Q: What does r²SCAN give for ScN (space group Fm-3m) (in tension along [100], other stresses relaxed) (remark: past the first instability in r2SCAN)?
A: The volume change (at 20% tensile strain) is 13.5 %, the volume change (at 22.5% tensile strain) is 15.3 % and the volume change (at 25% tensile strain) is 17.3 %.

Task: estimate the PBE0-D3(BJ)//ωB97X-D3(BJ) result for the gas-phase ligand exchange Pt(CH3)3Cp + Si2H6 → PtH(CH3)2Cp + CH3SiH2SiH3 (remark: not checked against measurements).
Answer: reaction enthalpy at 298 K -55.3 kJ/mol

Task: estimate the RPBE//r2SCAN+rVV10 result for the removal of one surface atom as Si(g) on initially bare Si0.5Ge0.5(100), with buckled dimers (p(2×2)), after adsorbing 19.6 O per nm² (1.23 nm² cell) (remark: not checked against measurements; a rebuilt layer, which a real surface needn't reach; an upper bound; one random arrangement of the alloy).
Answer: removal energy (at the easiest site found, with any ligands taken from the surface) 7.33 eV

Q: What does LAK on r2SCAN geometries give for an O atom (bonded to 3 In and 1 Zn; 3.86 Å from the defect) at interstitial H (charge +1; as a hydroxyl; nearest metals Ga at 2.4 Å, Zn at 2.5 Å, In at 2.6 Å, In at 3.1 Å and Zn at 3.1 Å) in amorphous InGaZnO₄ quenched at 3 K/ps (remark: such values missed their lab check; a learned potential made the glass)?
A: The quadrupole coupling C_Q of ¹⁷O is 1.52 MHz.

Task: estimate the r2SCAN on HSE06 geometries result for a Fe-for-Al substitution in 2H-aluminum nitride (charge 0, spin 5/2, about C3v symmetry, nucleus: Al with 4 N at 1.88 to 1.90 Å, 3.09 Å from the atom with the most spin, mean of 3 alike).
Answer: quadrupole coupling eQVzz/h of ²⁷Al 1.72 MHz and net spin on the atom (in its Voronoi cell) 0.010 electrons

Q: What does HISS + one-dimensional multiphonon theory with HSE06 coupling give for Sc on Si's site next to Sc on Si's site in 4H-SiC (space group P63mc) (on the quasi-cubic site of Si and the quasi-cubic site of Si, net spin 0 μB at charge 0 and 1 μB at charge -1, in a metastable form at charge -1) (remark: the spin is unsure; may be a broken-symmetry spin state; from an extrapolated curve; near or past the s-wave limit, so it only shows fast capture; such values missed their lab check badly, and real capture can be far faster)?
A: The direct multiphonon capture cross-section at 300 K (hole capture at charge -1) is 1.2e-13 cm².

Task: estimate the DD-r2SCAN + one-dimensional multiphonon theory with HSE06 coupling result for a C-for-N substitution paired with a N-site vacancy in β-silicon nitride (on the N site with 3 Si neighbours at a mean 1.74 Å and the N site with 3 Si neighbours at a mean 1.74 Å, net spin 0 μB at charge -2 and 1 μB at charge -3) (remark: the pair isn't bound at some charges; the repulsion is overstated; depends on where the coupling is taken; such values missed their lab check badly, and real capture can be far faster).
Answer: direct multiphonon capture cross-section at 300 K (electron capture at charge -2) 2.8e-22 cm²

Q: What does r²SCAN give for grain boundary diffusion of S along the Σ7 (321)[-111] symmetric tilt boundary in fcc Ir (remark: this method missed its lab check)?
A: The migration barrier of the pair of substitutional S and a vacancy on Ir sites (along [-111]) is 1.72 eV, the migration barrier of the pair of substitutional S and a vacancy on Ir sites (along [1-45]) is 1.89 eV, the migration barrier of the S interstitial or interstitialcy (along [-111]) is 1.13 eV and the migration barrier of the S interstitial or interstitialcy (along [1-45]) is 1.55 eV.

Task: estimate the ωB97X-D3(BJ) result for Nb(CH₃O)₅ + HCOOH → Nb(CH₃O)₄(HCOO) + CH₃OH (gas-phase protonolysis).
Answer: reaction entropy at 298 K and 1 bar -17.7 J/(mol K) and zero-point contribution to the reaction enthalpy 0.9 kJ/mol

Task: estimate the rev-vdW-DF2//r2SCAN+rVV10 result for Cl₂ adsorbed on hydroxylated wurtzite ZnO(0001) with 5.6 bridging OH per nm² (coverage 0.92 per nm², intact) (remark: not checked against measurements; partly dissociated, with a bond stretched by over 18%; the slab has an unscreened polarization field; at best metastable, as a reacted form is lower in r2SCAN+rVV10; a bond of the surface opens).
Answer: adsorption energy (negative if bound) -1.06 eV

Task: estimate the G0W0@ωB97X-D3(BJ)//ωB97X-D3(BJ) result for gaseous Cr(CO)4(NCMe) (name: (acetonitrile)tetracarbonylchromium) (remark: not checked against measurements).
Answer: binding energy of occupied level 7 (counted from the highest, with levels of like energy grouped) 13.9 eV, binding energy of occupied level 8 (counted from the highest, with levels of like energy grouped) 14.3 eV, binding energy of occupied level 9 (counted from the highest, with levels of like energy grouped) 14.7 eV, binding energy of occupied level 10 (counted from the highest, with levels of like energy grouped) 15.2 eV, binding energy of occupied level 11 (counted from the highest, with levels of like energy grouped) 16.2 eV and binding energy of occupied level 12 (counted from the highest, with levels of like energy grouped) 17.0 eV

Task: estimate the HSE06-D3(BJ)//r2SCAN+rVV10 result for the reaction Sn(OH)* + 3 F* → Sn vacancy + SnF3(OH)(g) at a top Sn atom (originally bonded to 6 F) on SnF4(001) (1.65 nm² cell) (remark: not checked against measurements).
Answer: desorption energy of the etch product 4.31 eV

Q: What does DFT-LDA give for rutile-type TiO₂ with 1 Sb on the Ti sublattice and 1 N on the O sublattice per 16-formula-unit cell (lowest arrangement found, stress-free, space group Fmm2, the ideal rutile cell's axes a ≤ b, single domain at 0 K and fixed strain) (remark: the same calculation in r2SCAN+rVV10 missed its lab check; functionals disagree on whether it's polar; the cell is polar, so this may be a frozen ferroelectric's response; undoped rutile TiO2 comes out much too soft)?
A: The mean static permittivity is 249, the static permittivity along a is 156, the static permittivity along b is 156 and the static permittivity along c is 435.

Q: What does ωB97X-V give for the activated complex in the gas-phase addition reaction between WOF₄ and Si₂H₆ that gives W(SiH₃O)(SiH₃)F₄ (singlet path)?
A: The magnitude of the imaginary frequency is 268 cm-1, the W-Si distance (additional bond between the two reactants) is 2.94 Å, the W-Si Mayer bond order (additional bond between the two reactants) is 0.25 and the total Hirshfeld charge on the first reactant's atoms is -0.12 e.

Q: What does r2SCAN+rVV10 give for a substrate-free (01-11) slab of 6 cation planes cut from hexagonal La₂O₃ (space group P-3m1) (indexed on a 3.9 × 3.9 × 6.1 Å cell, 2×1 cell, with 3 × (O replaced by 2 F) on each face per 55 Å² cell) (remark: not checked against measurements)?
A: The mean cation Bader charge in cation layer 1 (counted from the surface, mean of both faces) is 2.19 e, the mean cation Bader charge in cation layer 2 (counted from the surface, mean of both faces) is 2.11 e and the mean cation Bader charge in cation layer 3 (counted from the surface, mean of both faces) is 2.08 e.

Q: What does binary-encounter-Bethe (BEB) theory on G0W0 levels//ωB97X-D3(BJ) give for gaseous ZnFI (name: fluoroiodozinc) (remark: not checked against measurements)?
A: The electron energy at the peak of the ionization cross section is 75 eV.

Task: estimate the r²SCAN result for an O atom (bonded to 3 Ga at 1.83 to 1.94 Å) in amorphous mixed oxide of indium, gallium and zinc in the atomic proportions 1:4:1 (defect-free, quenched sample 6) (remark: such values missed their lab check; a learned potential made the glass).
Answer: quadrupole coupling C_Q of ¹⁷O 5.68 MHz and field-gradient asymmetry η 0.13

Q: What does r²SCAN give for (100) cleavage through a layer of substitutional Cd on Mo sites in molybdenum (space group Im-3m, No. 229) (2.52 Cd per nm² or 1 per 4 primitive cells of the plane, neutral cell, cut between atomic planes 1.58 Å apart, with Cd in the crystal before cleaving) (remark: r2SCAN probably overstates the clean faces' magnetism)?
A: The Bader charge of Cd is -0.26 e, the shortest Cd-Mo distance is 2.8 Å and the expansion normal to the sheet is 0.05 Å.

Task: estimate the HSE06 on r2SCAN geometries result for In2O3 (Ia-3) with S on 2.08% of the O sites (9.5×10²⁰ cm⁻³) (periodic array of neutral dopants, at the undoped r2SCAN lattice, no spin-orbit coupling) (remark: not checked against measurements).
Answer: band velocity relative to the undoped band's (corrected for the array's band folding, conduction band, at the level that one electron per dopant would reach) 1, spectral weight kept by the unfolded band (conduction band, at the level that one electron per dopant would reach) 97 %, share of the band on S (conduction band, at the level that one electron per dopant would reach) 1.3 % and share of the band on the replaced atom before doping (conduction band, at the level that one electron per dopant would reach) 1.0 %

Task: estimate the rev-vdW-DF2//r2SCAN+rVV10 result for the reaction Zr* + 4 F* + NH3(g) → ZrF3(NH2)(g) + HF(g) at the added Zr atom (originally bonded to 6 F) on β-ZrF₄(100) with one added ZrF₄ unit (1.54 nm² cell) (remark: r2SCAN+rVV10 missed its lab check on which materials etch).
Answer: overall reaction energy per atom removed 2.56 eV

Q: What does optB88-vdW on rev-vdW-DF2 geometries give for an ordered monolayer of the alcohol C12H26O (R-OH → RO* + ½ H2, R = dodecyl) on unmodified aluminum (111) (4.84 molecules per nm², 1 per cell) (remark: not checked against measurements; a thicker slab binds a little more weakly)?
A: The reaction energy per molecule (from the uncoated surface and the gas, negative if favourable) is -2.42 eV.

Task: estimate the GGA-PBEsol result for scandium-doped wurtzite ZnO (8.33% of the cation sites) with 4.17% compensating cation vacancies (stress-free, one quasi-random Zn42Sc4O48 cell) (remark: the same calculation in r2SCAN+rVV10 missed its lab check).
Answer: optical permittivity perpendicular to c 4.67 and optical permittivity along c 4.74

Q: What does r2SCAN+rVV10 give for a single Zn adatom at a square-microfacet (A-type) step on the Co(0001) surface (remark: this method missed its lab check on barriers)?
A: The hopping barrier on the upper terrace is 0.030 eV, the hopping barrier along the step's foot is 0.155 eV, the barrier for descending the step by a hop, from its upper edge is 0.502 eV, the Ehrlich-Schwoebel barrier by a hop (descent saddle less terrace saddle) is 0.420 eV, the barrier for descending the step by exchange, from its upper edge is 0.523 eV and the Ehrlich-Schwoebel barrier by exchange (descent saddle less terrace saddle) is 0.441 eV.

Q: What does RPBE//rev-vdW-DF2 give for CH₃CHCH₂ adsorbed on a PtSi(011) slab (axes b < a < c), Si-terminated and precovered with 15.8 Si per nm² (1.58 nm² cell) (remark: the same calculation in rev-vdW-DF2 missed its lab check on clean surfaces; the surface itself rearranges; the search may have missed a lower arrangement of the layer)?
A: The adsorption energy (negative if bound) is -1.00 eV and the change in adsorption energy from the clean surface (positive if weaker) is 0.09 eV.

Q: What does dielectric-dependent range-separated hybrid r2SCAN give for the adjacent Nb_Mo–O_Se complex in free-standing monolayer 2H-MoSe₂ (remark: such values missed their lab check)?
A: The transition level above valence band (+1/0) is 0.00 eV, the transition level below conduction band (+1/0) is 2.44 eV, the transition level relative to the vacuum level (+1/0) is -5.99 eV, the transition level above valence band (0/-1) is 0.91 eV, the transition level below conduction band (0/-1) is 1.52 eV and the transition level relative to the vacuum level (0/-1) is -5.07 eV.

Q: What does PBEsol on r2SCAN geometries give for Fe solute in Nb₄N₃ (space group I4/mmm, No. 139) (rich limits set by the pure elements or spontaneous vacancies, ignoring other compounds) (remark: not checked against measurements)?
A: The equilibrium activation energy of diffusion as an interstitial, from its most stable site (Nb-rich) is 3.71 eV and the equilibrium activation energy of diffusion as an interstitial, from its most stable site (N-rich) is 5.75 eV.

Q: What does binary-encounter-Bethe (BEB) theory on G0W0 levels//ωB97X-D3(BJ) give for gaseous MnOCl (name: chlorooxomanganese) (remark: not checked against measurements; spin-contaminated)?
A: The total electron-impact ionization cross section at 12 eV is 0.105 Å², the total electron-impact ionization cross section at 15 eV is 1.16 Å², the total electron-impact ionization cross section at 20 eV is 3.06 Å², the total electron-impact ionization cross section at 30 eV is 5.56 Å², the total electron-impact ionization cross section at 50 eV is 7.74 Å² and the total electron-impact ionization cross section at 70 eV is 8.33 Å².

Q: What does rev-vdW-DF2 give for the process Hf(NH)Cl₂(a) → Hf(HCl)NCl(a) at the Hf/N-terminated HfN(100) surface (remark: this method puts whole depositions too far uphill)?
A: The reaction energy (each species adsorbed separately) is 2.92 eV.

Task: estimate the PBEsol on r2SCAN geometries result for an Ir-for-Mo substitution in dimolybdenum carbide (space group Pbcn, No. 60) (rich limits set by the pure elements or spontaneous vacancies, ignoring other compounds) (remark: not checked against measurements).
Answer: solution energy (Mo-rich, Ir from bulk Ir) 1.25 eV and solution energy (C-rich, Ir from bulk Ir) 0.95 eV

Task: estimate the r²SCAN result for interstitial H in CaF2 (space group Fm-3m) (net spin 0 μB at charge +1 and 1 μB at charge 0) (remark: one charge is never the lowest (negative U); from an extrapolated curve; such values missed their lab check).
Answer: relaxation energy (charge 0, from the geometry of charge +1) 6.21 eV

Q: What does HSE give for a Cl-for-O substitution paired with an Y-for-Al substitution in corundum (alumina) (charge +2, spin 1/2, about C1 symmetry, nucleus: O with 3 Al at 1.86 to 1.94 Å and 1 Y at 2.09 Å, 2.2 Å from the atom with the most spin)?
A: The isotropic ¹⁷O hyperfine coupling a is -52.1 MHz, the axial ¹⁷O hyperfine coupling b (A∥ = a + 2b) is -31.5 MHz, the quadrupole coupling eQVzz/h of ¹⁷O is -2.82 MHz, the field-gradient asymmetry η is 0.59, the net spin on the atom (in its Voronoi cell) is 0.181 electrons and the net s spin on the atom (in its PAW sphere) is 0.008 electrons.

Task: estimate the r2SCAN+rVV10 result for polar orthorhombic (Pca21) HfO2 with Ti on 12.5% of the cation sites ((111) film at -2% biaxial strain, one quasi-random Hf28Ti4O64 cell, uniform polarization reversal with the polar and spacer layers swapping roles) (remark: this method missed its lab check; real films switch at far lower fields).
Answer: intrinsic coercive field from the path's steepest slope (forward) 10.9 MV/cm and intrinsic coercive field from the path's steepest slope (backward) 11.4 MV/cm